{"formula": "PbB₂GeO₆", "sg": "No. 148", "case": "+3% isotropic strain within the (0001) plane", "xc": "SevenNet-0 (machine-learned potential)", "strain energy E_s [meV/atom]": 14.49, "mean in-plane stress σ_∥ (positive = tensile) [GPa]": 6.999}
{"formula": "AlScBi₂O₆", "sg": "No. 12", "xc": "SCAN", "remark": "doubtful", "directional harmonic mean hole mass ⟨1/m_h*⟩⁻¹ [m_0]": 1.550}
{"formula": "SnCSi6", "sg": "P-42m", "xc": "MACE-MPA-0 (machine-learned potential)", "second-order elastic constant C44 [GPa]": 32.36, "Poisson's ratio (Hill)": 0.342, "Vickers hardness (empirical model) [GPa]": 3.944, "v_L (polycrystal) [km/s]": 5.733, "transverse acoustic velocity v_T in polycrystalline form [km/s]": 2.809, "Debye temperature from elastic wave velocities [K]": 353.5}
{"formula": "MnLa₃Br₃", "sg": "No. 221", "xc": "WC", "remark": "not the ground state", "net magnetic moment μ [μ_B/atom]": 0.24}